MgCu2-type NdPt₂(100) contact to tetragonal ZnSnAs₂(100) by r²SCAN+rVV10 with HSE06 band edges (remark: this method failed a lab check: a barrier's change between two metals on one substrate; 4f levels left out) => n-SBH 0.20 eV, p-SBH 0.44 eV
film of Zr₂Cu on Si(001) by r²SCAN with HSE06 band edges (remark: this method failed its lab check) => n-SBH 0.31 eV, p-SBH 0.81 eV
ScRu on GaAs(001) by r²SCAN with HSE06 band edges (remark: this method failed its lab check) => n-SBH 0.28 eV, p-SBH 0.95 eV
Pt(001) coating on rhombohedral perovskite-structured LaAlO₃(101̄4) by r²SCAN+rVV10 with HSE06 band edges => n-SBH 2.44 eV
RuB2 on 6H-SiC(0001) by r²SCAN with HSE06 band edges (remark: this method failed its lab check) => n-SBH 1.70 eV, p-SBH 1.21 eV
film of Cr₃Si on In₂AsP(110) by r²SCAN with HSE06 band edges (remark: this method failed a lab check: a barrier's change between two contacts on one III–V crystal; this method failed a lab check: a barrier's change between two nitrides or other such compounds on Si or Ge) => n-SBH -0.36 eV, p-SBH 1.11 eV
Fm-3m Co2MnGa(100) on Pa-3 PtP2(100) by r²SCAN+rVV10 with HSE06 band edges (remark: this method failed a lab check: a barrier's change between two metals on one substrate) => n-SBH 0.87 eV, p-SBH 0.88 eV
film of ScRh₃ on BeTe(110) by r²SCAN with HSE06 band edges (remark: this method failed its lab check) => n-SBH 1.73 eV, p-SBH 0.68 eV
4H-SiC covered by amorphous Al₀.₆Mg₀.₄O₁.₃ by r²SCAN with hybrid band edges (remark: a learned potential made the glass; this method failed a lab check: barrier for electrons) => conduction-edge offset (barrier for electrons) 0.951 eV
ML ZrNCl/Ir(100) interface by r²SCAN+rVV10 with HSE06 band edges (remark: this method failed a lab check: a barrier's change between two contacts, against spectra) => n-SBH 0.453 eV, p-SBH 2.428 eV
film of PdSi on Si(001), with Ga segregation by r²SCAN with HSE06 band edges (remark: this method failed its lab check) => n-SBH 0.65 eV, p-SBH 0.47 eV
cubic TaC(100) contact to orthorhombic TlF(001) by r²SCAN+rVV10 with HSE06 band edges (remark: this method failed a lab check: a barrier's change between two metals on one substrate) => n-SBH 0.30 eV, p-SBH 3.19 eV
Fm-3m LaSb(100) on Fm-3m CsH(100) by r²SCAN+rVV10 with HSE06 band edges (remark: this method failed a lab check: a barrier's change between two metals on one substrate) => n-SBH 0.49 eV, p-SBH 2.73 eV
film of Pd₃B on diamond(001) by r²SCAN with HSE06 band edges (remark: this method failed its lab check) => n-SBH 4.28 eV, p-SBH 1.01 eV
orthorhombic RuB₂(110) contact to cubic GaN(110) by r²SCAN+rVV10 with HSE06 band edges (remark: this method failed a lab check: a barrier's change between two metals on one substrate) => n-SBH 0.91 eV, p-SBH 2.09 eV
C49-TiSi2 on Si(111), with segregated Mg by r²SCAN with HSE06 band edges (remark: this method failed its lab check) => n-SBH 0.38 eV, p-SBH 0.74 eV
tetragonal WB(001) contact to ferroelectric orthorhombic HfO₂(100) by r²SCAN+rVV10 with HSE06 band edges (remark: this method failed a lab check: a barrier's change between two metals on one substrate) => n-SBH 1.87 eV, p-SBH 4.17 eV
ML MoSi₂N₄/Ru(0001) interface by r²SCAN+rVV10 with HSE06 band edges (remark: this method failed a lab check: a barrier's change between two contacts, against spectra) => n-SBH 0.324 eV, p-SBH 2.053 eV
L12 NbRh₃(110) contact to cubic antiperovskite Ca₃PN(110) by r²SCAN+rVV10 with HSE06 band edges (remark: this method failed a lab check: a barrier's change between two metals on one substrate) => n-SBH 0.84 eV, p-SBH 0.78 eV
In(101) coating on BaO-ended cubic perovskite-structured BaZrO₃(001) by r²SCAN+rVV10 with HSE06 band edges => n-SBH 1.11 eV
film of Ca on InGaP₂(001) by r²SCAN with HSE06 band edges (remark: this method failed a lab check: a barrier's change between two contacts on one III–V crystal; this method failed a lab check: a barrier's change between two nitrides or other such compounds on Si or Ge) => n-SBH 0.22 eV, p-SBH 1.51 eV
Pm-3m TiRe(110) on I-42d AgInSe2(110) by r²SCAN+rVV10 with HSE06 band edges (remark: this method failed a lab check: a barrier's change between two metals on one substrate) => n-SBH -0.40 eV, p-SBH 1.28 eV
film of BaSi on AlN(101̄0) by r²SCAN with HSE06 band edges (remark: this method failed its lab check) => n-SBH 2.34 eV, p-SBH 3.27 eV
film of CuAl on Si(111) by r²SCAN with HSE06 band edges (remark: this method failed its lab check) => n-SBH 0.56 eV, p-SBH 0.56 eV